DFT results

1. La2MoO5 (I4/m): TASK highest spin moment of any atom 0.617 Bohr magnetons
2. orthorhombic MgGeN2 (Pna21), Si substituting for N (site 2 of 2), 1 in 16: DFT (PBEsol) net spin magnetic moment per cell 1 Bohr magnetons, highest spin moment of any atom 0.263 Bohr magnetons
3. C40 tantalum digermanide(0001) slab (P6_422), 6.7 Å slab: DFT (r2SCAN) E_vac − EF 4.39 eV
4. NiNb2S4TeSe (P-1): rVV10 volume per atom 21.3 A^3/atom
5. HfPd9Zn2 (P4/mmm), Fe dopant on a Pd site (FePd) (site 3 of 4), 1 of 18 replaced: r2SCAN+rVV10 energy of substitution -0.11 eV
6. YCu4As2 (P4_2/mnm): DFT (PBEsol) heat of formation -0.46 eV per atom
7. nickel tantalate (NiTa2O6) (P4_2/mnm), Au dopant on a Ta site (AuTa), 1 of 8 replaced: r2SCAN+rVV10 net spin magnetic moment per cell 8 Bohr magnetons, highest spin moment of any atom 1.692 Bohr magnetons
8. Mg3Zr (P6_3/mmc), neutral Zr-site vacancy (VZr), 24-site supercell: DFT-LDA DOS near EF (about ±0.4 eV) 0.746 states/eV per atom
9. Y3RhNi (P2_1/m): PET-OMat-S (machine-learned potential) lowest Γ-point phonon frequency excluding acoustic modes (imaginary reported as negative) 64.25 cm^-1
10. PtNi6Zn2 (C2/m): DFT (PBEsol) (remark: without LO-TO splitting) maximum zone-center phonon frequency (no LO-TO splitting) 264 cm^-1
11. ScCoNiGa (F-43m), neutral Co-on-Sc antisite, 32-atom cell: DFT (r2SCAN) DOS near EF (about ±0.4 eV) 0.353 states/eV per atom, spin polarization around the Fermi energy 33.50 %, net spin magnetic moment per cell 14 Bohr magnetons, highest spin moment of any atom 2.210 Bohr magnetons
12. discandium carbide (Sc2C) (P-3m1), Ge dopant on a C site (GeC), 11.1% Ge doping: r2SCAN+D3(BJ) DOS near EF (about ±0.4 eV) 0.753 states/eV per atom
13. rutile GeO2 (P42/mnm), Se substituting for Ge, 25% Se: hybrid DFT (HSE06) unit cell dimension a 4.487 angstrom, cell parameter along the c axis 2.936 angstrom, ⟨dNN⟩ (dopant site, 6-fold coordination) 1.994 angstrom, volumetric strain based on volume per atom 6.273 %
14. FeCu4Se2S2 (Fmm2): rMS-RPBEl (remark: doubtful: it includes the strain energy of another functional's geometry) excess enthalpy over a mechanical mixture of I-42m FeCu4S4 and I-42m FeCu4Se4 4.193 meV atom⁻¹
15. CuAgCdSiTe4 (C2): DFT (r2SCAN) volume per atom 29.7 A^3/atom
16. BiAt (C2/m), As dopant on a Bi site (AsBi) (3-fold site), 1 of 12 replaced: r2SCAN+D4 energy of substitution 0.13 eV